DFT results

* Ta5NbN10 (Amm2): HSE06 hybrid DFT enthalpy of formation -1.11 eV per atom
* SrCaSb (I4/mmm): LDA+SOC enthalpy of formation -1.00 eV per atom